DFT results

* orthorhombic ZnSiO$_3$ pyroxene: r2SCAN optical dielectric constant 3.06, lowest zone-center optical phonon frequency 46 cm-1, highest optical phonon frequency for q → 0 including the nonanalytic term 1137 cm-1, average frequency of the IR-active modes 205 cm-1
* KAu11Ga20 (P4/mmm): r²SCAN+rVV10, from the Fermi surface average Drude plasma frequency 5.33 eV
* Cu3GeS4 (P-43m), (110) surface: r²SCAN+rVV10 (remark: perhaps lowered by a distortion) surface energy 0.49 J/m²
* Ag3 Li4 Se1 (Cmcm), spin-orbit: if heavy: r2SCAN electrical resistivity of a square nanowire 8 nm wide at 300 K (r2SCAN, with any SOC correction) 17.7 μΩ-cm
* Ge1 P1 S1 (Pnna): HSE06+D3 average isotopically pure lattice thermal conductivity at 300 K (BTE, HSE06) 7.24 W/m-K
* In1 Li2 Pt1 (P4/nmm): r2SCAN net magnetization 0.00 Bohr magnetons per atom
* Ba1 Ni2 P8 (Imm2): r2SCAN net magnetization 0.00 Bohr magnetons per atom
* Ag6Cd3Sb4Se9S3 (R3): r2SCAN net magnetization 0.00 Bohr magnetons per atom
* As8 Ba2 Ce3 Ra1 Sr1 Th1 (C2/m): r²SCAN+rVV10 mean atomic volume 30.7 Å3/atom
* In4 Se2 Te1 (Pnnm): HSE06 computed electronic band gap 0.55 eV
* Cu2 Nb2 O12 Ti3 (P2$_1$/c): HSE06 optical dielectric constant 5.12, lowest zone-center optical phonon frequency 23 cm-1, highest optical phonon frequency for q → 0 including the nonanalytic term 947 cm-1
* Mo1 O2 (P6$_3$/mmc), temperature: 300, mass of: Mo, mass: 183.8: Boltzmann equation in r²SCAN+D4, with Mo's mass set to 183.8 wave-like tunneling fraction of the lattice thermal conductivity at 300 K from the Boltzmann transport equation in r2SCAN with the mass of one element altered 0.02 %, four-phonon scattering fraction for heat-carrying modes at 300 K from the Boltzmann transport equation with r2SCAN and an altered atomic mass for one element 1.1 %, Λ$_{50}$ at 300 K (phonon BTE, r2SCAN, mass of one element changed) 213.5 nm, BTE-calculated LTC along the a axis at 300 K using r2SCAN with one element assigned a different mass 175.95 W/m-K, b-axis lattice thermal conductivity at 300 K (BTE, r2SCAN) with the atomic mass of one element changed 175.95 W/m-K, c-axis lattice thermal conductivity at 300 K from the Boltzmann transport equation in r2SCAN with the atomic mass of one element altered 2.37 W/m-K